First-principles data

1. 0°-aligned MoS<sub>2</sub> bilayer undergoing interlayer slip from AbA-BcB to AbA-CaC stacking, under a vertical pressure of 0.5 GPa, sites lettered from the bottom, anions in capitals: rev-vdW-DF2 (remark: not checked against measurements) a (fixed at the monolayer value) 3.163 Å, change in the electrostatic potential rise from the vacuum below to the vacuum above 141.7 mV, switchable 2D polarization (half the absolute change in out-of-plane dipole moment per unit area) 0.627 pC/m, monolayer (1L) 2D stiffness C11 137.9 N/m, monolayer (1L) 2D stiffness C12 32.2 N/m
2. a 5-layer stack of WSe2 in AbA BcB AbA BcB AbA stacking, sites lettered from the bottom, anions in capitals: r2SCAN+rVV10 a (fixed at the monolayer value) 3.303 Å, electrostatic potential offset between vacuum plateaus (top minus bottom) 0.0 mV, perpendicular 2D polarization P<sub>⊥</sub> (positive from bottom to top) 0.000 pC/m